amorphous AlN, N vacancy, mean over sites, Fermi level at the valence band's top, against N2 molecules by DFT (r2SCAN) (remark: the same calculation in HSE06 failed its lab check in oxides; a learned potential made the glass) => formation energy in charge state +3 0.99 eV, formation energy in charge state +2 1.56 eV, formation energy in charge state +1 2.06 eV, formation energy in charge state 0 4.30 eV, formation energy in charge state -1 6.47 eV
melt-quenched amorphous iron-zirconium-boron (71 at.% Fe, 7 at.% Zr and 22 at.% B) by DFT (r2SCAN) (remark: a learned potential made the glass; this method failed its lab check) => lattice component of the thermal conductivity at 300 K 0.86 W/(m·K)
glassy Ti₁₁.₉Ta₈.₆Y₆.₆Zr₅.₉O₆₇ by r2SCAN+rVV10 (remark: a learned potential made the glass) => c_v (harmonic, 100 K) 0.168 kJ/(kg K), c_v (harmonic, 150 K) 0.262 kJ/(kg K), c_v (harmonic, 200 K) 0.335 kJ/(kg K), c_v (harmonic, 250 K) 0.390 kJ/(kg K), c_v (harmonic, 300 K) 0.430 kJ/(kg K), c_v (harmonic, 400 K) 0.482 kJ/(kg K)
glassy LaAlO₃, chlorine substitutional on oxygen, site-averaged by hybrid DFT (HSE06) (remark: this method missed its lab check; a learned potential made the glass; only 3 of 6 sites gave a value) => vertical trap level above the valence band edge for q = -1 → 0 2.37 eV, vertical CTL (-1 → 0) depth from the CBM 2.88 eV